DFT results

Compound; Case; Functional; Remark; Result
the aqueous equilibrium [Ga(C3H4N2)2(H2O)4]³⁺ ⇌ [Ga(C3H4N2)2(OH)(H2O)3]²⁺ + H⁺; ligand, in any protonation state: imidazole; ωB97M-V/C-PCM//B3LYP-D4 with no outer waters and a literature proton hydration energy; the same calculation in ωB97M-V/SMD missed its lab check; ionisation constant pKa at 25 °C -8.5
amorphous indium-gallium oxide (3:1 In:Ga); "O atom (bonded to 4 In; 3.02 Å from the defect) at an O vacancy with one H 3.2 Å away (charge -1; as H on metal; the missing O was bonded to 4 In; the metals nearest to the vacant site are In at 1.8 Å, In at 1.8 Å, In at 2.4 Å, In at 3.8 Å and In at 3.8 Å)"; LAK on r2SCAN geometries; "such values missed their lab check; a learned potential made the glass; metals trap two of the electrons, and in HSE06 such forms are almost never as stable as charge +1"; electric quadrupole coupling constant C_Q of the O-17 nucleus -1.35 MHz